First-principles data

GeSi4 (C2/m), Ga substituting for Ge, 1 in 6; PET-OMAD-S (machine-learned potential); substitution energy: 0.33 eV
W3MoO12 (P4), Nb substituting for W (site 3 of 3), 1 in 6; vdW-DF-cx (remark: doubtful: it includes the strain energy of another functional's geometry); substitution energy: 0.22 eV
ordered Si₁.₅Ge₀.₅C (No. 119), nitrogen substitutional on carbon (NC), 1/10 substitution; DFT (r2SCAN); substitution energy: 0.20 eV
ordered Ta₀.₆Nb₀.₄ (No. 12), lead substitutional on tantalum (PbTa) (site 2 of 2), 1/15 substitution; DFT (PBEsol) (remark: doubtful: it includes the strain energy of another functional's geometry); substitution energy: 0.90 eV
ordered Ta₀.₄Nb₀.₆N (No. 187), molybdenum substitutional on tantalum (MoTa), 1/8 substitution; DFT (PBE); substitution energy: 1.30 eV
Al3 Zn2 (No. 12), indium substitutional on zinc (InZn), 1/14 substitution; PET-OMat-S (machine-learned potential); substitution energy: 0.58 eV
Cd1 Se1 Sn1 Te1 (No. 160), antimony substitutional on tin (SbSn), 1/7 substitution; DFT-LDA (remark: doubtful: it includes the strain energy of another functional's geometry); substitution energy: 0.51 eV
Pt1 Se1 Te1 (No. 156), phosphorus substitutional on selenium (PSe), 1/9 substitution; PET-MAD-S 1.6 (machine-learned potential); substitution energy: 0.55 eV
Sr2NCl (R-3m), Cu substituting for Sr, 1 in 14; DFT (PBE); substitution energy: 3.10 eV
As1 Li2 P1 Zn2 (No. 160), carbon substitutional on phosphorus (CP), +1.2% biaxial strain in the (0001) plane (cubic {111}), 1 in 4 substituted; PBE+D3 (remark: doubtful: it includes the strain energy of another functional's geometry); substitution energy: 3.78 eV
Ti2HfCN2 (Imm2), Mo substituting for Ti (site 1 of 2), 1 in 10; DFT (PBEsol); substitution energy: 2.46 eV
Li1 Nb1 O2 (No. 194), fluorine substitutional on oxygen (FO), 1/16 substitution; SevenNet-0+D3(BJ) (machine-learned potential); substitution energy: 0.46 eV
Mn2AlB2 MAB phase (Cmmm), Co substituting for Mn, 1 in 10; DFT (PBEsol); substitution energy: 0.45 eV
ordered Hf₀.₅Ti₀.₅Cl₄ (No. 3), iodine substitutional on chlorine (ICl) (site 4 of 4), 1/24 substitution; SevenNet-l3i5+D3(BJ) (machine-learned potential); substitution energy: 0.96 eV
Al1 C4 Si1 Ta6 (No. 187), oxygen substitutional on carbon (OC) (site 1 of 2), 1/16 substitution; DFT (PBEsol); substitution energy: -1.21 eV
Cr1 Mo1 N4 W2 (No. 8), carbon substitutional on nitrogen (CN) (next to 3 Cr and 3 W), 1/12 substitution; optB88-vdW (remark: doubtful: it includes the strain energy of another functional's geometry); substitution energy: 0.83 eV
O2 Zr1 (No. 137), titanium substitutional on zirconium (TiZr), 1/8 substitution; WC (remark: doubtful: it includes the strain energy of another functional's geometry); substitution energy: 1.23 eV
rhombohedral Ca₃SiO₅ (No. 160), sulfur substitutional on oxygen (SO) (site 1 of 9), 1/15 substitution; optB88-vdW (remark: doubtful: it includes the strain energy of another functional's geometry); substitution energy: 3.45 eV
Mo1 Nb1 Se2 Te2 (No. 187), tantalum substitutional on molybdenum (TaMo), 1/4 substitution; DFT (PBE) (remark: doubtful: it includes the strain energy of another functional's geometry); substitution energy: -0.40 eV
ordered Ta₀.₂₅Nb₀.₇₅Al₃ (No. 47), zirconium substitutional on niobium (ZrNb) (site 2 of 2), 1/6 substitution; DFT (PBE); substitution energy: -0.05 eV
NiO (R-3m), Cr substituting for Ni, 1 in 14; DFT (PBEsol); substitution energy: -1.45 eV
ordered Mg₀.₂₅Zn₀.₇₅O (No. 156), chlorine substitutional on oxygen (ClO) (site 1 of 4), 1/16 substitution; DFT (PBE); substitution energy: 2.49 eV
alpha-Ge₃N₄, aluminum substitutional on germanium (AlGe) (site 2 of 2), 1/12 substitution; DFT-LDA (remark: doubtful: it includes the strain energy of another functional's geometry); substitution energy: -1.00 eV
Janus SnSSe (No. 156), arsenic substitutional on sulfur (AsS), 1/9 substitution; PBE+D3(BJ); substitution energy: 1.56 eV
Pt3 S2 Se4 (No. 156), antimony substitutional on sulfur (SbS) (site 1 of 2), 1/8 substitution; r2SCAN+D3(BJ); substitution energy: 0.30 eV
ordered Ta₀.₅Nb₀.₅N (No. 174), carbon substitutional on nitrogen (CN) (next to 2 Nb and 3 Ta), 1/18 substitution; PET-OMAD-S (machine-learned potential); substitution energy: 2.02 eV
Cl1 Li1 (No. 71), selenium substitutional on chlorine (SeCl), biaxial ε_∥ = +1.5% on (110), doping level 1/27; DFT (PBE) (remark: doubtful: it includes the strain energy of another functional's geometry); substitution energy: 3.50 eV
Pb6 S1 Se3 Te2 (No. 156), indium substitutional on lead (InPb) (site 6 of 6), 1/18 substitution; r2SCAN+rVV10; substitution energy: 0.62 eV
Ni2 Pd1 Pt1 Si4 (No. 6), cobalt substitutional on platinum (CoPt), 1/4 substitution; DFT (r2SCAN) (remark: doubtful: it includes the strain energy of another functional's geometry); substitution energy: 0.37 eV
Pt2S2SeTe (Pm), I substituting for Te, 1 in 4; PET-MAD-S 1.6 (machine-learned potential) (remark: doubtful: it includes the strain energy of another functional's geometry); substitution energy: 0.56 eV
ordered Sn₀.₅Ge₀.₅ (No. 186), antimony substitutional on germanium (SbGe), 1/18 substitution; DFT (r2SCAN) (remark: doubtful); substitution energy: 0.45 eV
C1 P1 Ti1 W1 (No. 187), arsenic substitutional on phosphorus (AsP) (next to 6 Ti), 1/8 substitution; DFT (PBE); substitution energy: 0.60 eV